{"compound": "reaction H2O2* + Cl* → OOH* + HCl* on Ir(111) precovered with 7.8 Cl per nm²", "system": "1.03 nm² cell", "method": "harmonic transition-state theory on optB88-vdW//rev-vdW-DF2", "remark": "the same calculation in rev-vdW-DF2 missed its lab check on clean surfaces' barriers; the layer rearranges into a higher form than its reference, and a lower one may exist; the barrier may be too high, as the path starts above the reactants' lowest state; the saddle has no imaginary mode on a rigid slab; the search may have missed a lower arrangement of the layer; the saddle is mainly another motion than the bond's breaking; may be too fast, as any rise to the separated fragments isn't counted; a reactant or product has no intact minimum", "log10 of the forward rate constant in s⁻¹ (200 °C, per site at unit coverages)": 0.4, "log10 of the forward rate constant in s⁻¹ (300 °C, per site at unit coverages)": 2.5, "log10 of the forward rate constant in s⁻¹ (400 °C, per site at unit coverages)": 3.9}
{"compound": "α-cristobalite SiO2(101) with 4.9 single silanols per nm²", "system": "band of the bend of OH bonded to Hf (one mode per cell) at the reacting site after the step Hf-O-H* + ZnEt2 → Hf-O-ZnEt* + C2H6 (earlier: HfCl4 binds at O-H and loses Cl as HCl, then H2O replaces the grafted group's Cl with OH, releasing HCl (three times)), 1.6 nm² cell", "method": "r²SCAN+rVV10", "remark": "the product may have lower forms; less sure, as it couples to atoms that were held", "share of the named motion in the band [%]": 40}
{"compound": "pristine m-ZrO2(-111)", "system": "ordered monolayer of the phosphonic acid C11H25O4P (R-PO(OH)2 → RPO3H* + H*, R = 11-hydroxyundecyl, H* on a surface anion), 4.51 molecules per nm², 2 per cell", "method": "rev-vdW-DF2", "remark": "this kind of calculation missed its lab check; such tilts were far too large; a proton has passed between the heads, so the equation gives their average form", "mean tilt of the tails from the surface normal [degrees]": 36.5}
{"compound": "bare (001) surface of monoclinic HfO2", "system": "B atom (in BH2; bonded to 2 H, and to O of the surface) of reacted B2H6 (split into BH2 (on Hf and O) and BH4 (on Hf)), coverage 0.95 per nm²", "method": "PBEsol ΔSCF on r²SCAN+rVV10 geometries", "remark": "its lab check passed, but had no case like this; the surface is metastable, as it has a lower form; other products may be lower", "core-level B 1s binding energy (from the vacuum level of the adsorbate-free surface, calibrated to one measured line) [eV]": 196.82}